We ran RPBE on r²SCAN geometries on vacancy-mediated migration of Pt in TiAlN2 in No. 141 (alloy with ordered site occupancy, diffusing atom at a N lattice site, forming a pair with a missing N atom) (remark: not checked against measurements; activation energies built on it missed their lab check) and found that its migration barrier (within the (001) plane) is 3.45 eV, its upper bound on the migration barrier (in all three dimensions) is 3.56 eV and its top of the highest hop in which the guest moves (above the lowest guest-vacancy pair) is 1.50 eV.
When Co migration by the interstitial mechanism in NbN in P-6m2 is calculated with PBEsol on r²SCAN geometries (remark: not checked against measurements), the migration barrier (in all three dimensions) is 3.71 eV and the solution energy at the highest saddle (against bulk Co) is 9.46 eV.